DFT results

4H-SiC, Al incorporated on the Si sublattice, 4H host, defect with charge -1 and trigonal C3v symmetry | HSE06 at r2SCAN's lattice | interatomic distance d_Al–C from the defect Al, averaged over 4 adjacent C atoms: 1.977 angstrom